DFT results

According to r2SCAN meta-GGA, hexagonal CuGa2PtTi2 (space group P-6m2) has a mean interband ε″ (800–2500 nm) of 25.
According to r2SCAN meta-GGA, rhombohedral CaLa2Y4 (space group R-3m) has a Drude plasma frequency of 2.08 eV, a √⟨v_F²⟩ of 2.70 ×10⁵ m/s, a product of electrical resistivity ρ and carrier mean free path λ of 33.8 ×10⁻¹⁶ Ω m², a lowest plasma frequency ω_p of 0.47 eV, a highest plasma frequency ω_p in any direction of 2.53 eV and a ρ × λ (best axis) of 23.0 ×10⁻¹⁶ Ω m².
According to r2SCAN meta-GGA, Bi3RuO7 (space group C2221) has a total magnetic moment per atom of 0.00 μ_B/atom.
According to r2SCAN meta-GGA, Zr4CuInC2 (space group P-6m2) has a volume of 17.1 Å3/atom.
According to r2SCAN+rVV10, CdGa2I6 (space group R3) has an average electron effective mass of 0.49 m0.
At the r2SCAN+U+rVV10 level, monoclinic As4CoF18 (space group P2_1/c) shows a magnetization of 0.11 T.
At the HSE06 hybrid DFT level, PdAuF4 (space group C2/c) shows a max abs(m) in Pd atomic spheres of 0.83 Bohr magnetons and a max abs(m) in F atomic spheres of 0.12 Bohr magnetons.
According to r2SCAN meta-GGA, tetragonal CoPt6Ti (space group P4/mmm) has an unscreened free-electron (Drude) plasma energy of 4.60 eV, a minimum unscreened plasma energy over polarizations of 4.51 eV, a solar absorptance at zero transmittance of 35 %, a daylight transmittance of a 10 nm film of 9 %, a spectral width of the hyperbolic regime of 0.00 eV and a mean interband ε″ (800–2500 nm) of 42.
According to r2SCAN+rVV10, monoclinic Na2Pu2S6U (space group C2/m) has an electron effective mass along a of 5.5 m0 and an effective mass of electrons along the crystallographic b axis of 6.1 m0.
According to r2SCAN meta-GGA, hexagonal AgHfZn (space group P-6m2) has a Drude plasma frequency of 5.15 eV, a √⟨v_F²⟩ of 5.75 ×10⁵ m/s, a product of electrical resistivity ρ and carrier mean free path λ of 11.2 ×10⁻¹⁶ Ω m², a lowest plasma frequency ω_p of 3.62 eV, a highest plasma frequency ω_p in any direction of 7.32 eV and a ρ × λ (best axis) of 5.83 ×10⁻¹⁶ Ω m².
According to r2SCAN meta-GGA, cubic Fe4HfIn (space group F-43m) has an ε″ (interband, 3 eV) of 16 and an ε″ (interband, 5 eV) of 8.7.
At the r2SCAN meta-GGA level, monoclinic CsDyMo2O8 (space group P2/c) (remark: 4f levels left out) shows a band-gap shift per unit pressure of -4.4 meV/GPa, a calculated ∂E_g/∂(ln V) of 0.16 eV and a K of 36.3 GPa.